Simulation summary

Crystal  Symmetry  Case  Method  Remark  Result
Fe<sub>2</sub>Ca<sub>2</sub>Ge<sub>2</sub>N  #12  point defect O<sub>N</sub>, substitution level 1/4  r²SCAN+rVV10  -  density of electronic states g(E) within roughly 0.4 eV on either side of the Fermi level 0.513 states/eV per atom; spin polarisation in the vicinity of the Fermi level -23.99 %; total spin magnetic moment of the cell 22.7 μ_B; maximum atom-resolved spin moment 2.771 μ_B
molybdenum chromium carbide MoCrC<sub>2</sub>  #164  point defect C<sub>Cr</sub><sup>0</sup> (site 2 of 2), simulation box of 32 atoms  vdW-DF3-opt1  -  density of electronic states g(E) within roughly 0.4 eV on either side of the Fermi level 0.491 states/eV per atom
SrMg2PtIn  I4mm  -  HSE06  -  density of electronic states g(E) within roughly 0.4 eV on either side of the Fermi level 0.454 states/eV per atom
ordered Ge<sub>0.5</sub>SiSn<sub>0.5</sub>C  #186  point defect Sn<sub>Si</sub><sup>0</sup> (3-fold site), simulation box of 36 atoms  r²SCAN+SOC  -  density of electronic states g(E) within roughly 0.4 eV on either side of the Fermi level 0.121 states/eV per atom
Ba2IrO4  P4/mmm  neutral Ba vacancy, 28-atom cell  PBEsol  not the ground state  density of electronic states g(E) within roughly 0.4 eV on either side of the Fermi level 0.442 states/eV per atom; spin polarisation in the vicinity of the Fermi level 16.49 %; total spin magnetic moment of the cell 9.91 μ_B; maximum atom-resolved spin moment 0.989 μ_B
HfPt9Zn2  P4/mmm  neutral B interstitial, 24-atom cell  r²SCAN  -  density of electronic states g(E) within roughly 0.4 eV on either side of the Fermi level 0.502 states/eV per atom
zirconium nitride Zr<sub>4</sub>N<sub>3</sub>  #12  -  LDA  -  density of electronic states g(E) within roughly 0.4 eV on either side of the Fermi level 0.382 states/eV per atom
titanium nickel tin sulfide TiNiSnS<sub>3</sub>  -  point defect As<sub>Sn</sub> in a sheet, substitution level 1/6  r²SCAN+rVV10  -  density of electronic states g(E) within roughly 0.4 eV on either side of the Fermi level 0.346 states/eV per atom
Y<sub>10</sub>Ga<sub>3</sub>Bi<sub>3</sub> intermetallic  #189  -  HISS  -  density of electronic states g(E) within roughly 0.4 eV on either side of the Fermi level 0.447 states/eV per atom
MgLa<sub>3</sub>Al<sub>2</sub> intermetallic  #123  point defect Zn<sub>Al</sub>, substitution level 1/8  r²SCAN  -  density of electronic states g(E) within roughly 0.4 eV on either side of the Fermi level 0.710 states/eV per atom
rock-salt ScS  -  point defect Li<sub>Sc</sub>, with 25% lithium  MS2  -  density of electronic states g(E) within roughly 0.4 eV on either side of the Fermi level 0.263 states/eV per atom
Heusler Fe<sub>2</sub>MnSi  -  -  HSE06  doubtful: the result may owe much to the strain of another method's geometry  density of electronic states g(E) within roughly 0.4 eV on either side of the Fermi level 0.617 states/eV per atom; spin polarisation in the vicinity of the Fermi level -51.13 %; maximum atom-resolved spin moment 2.945 μ_B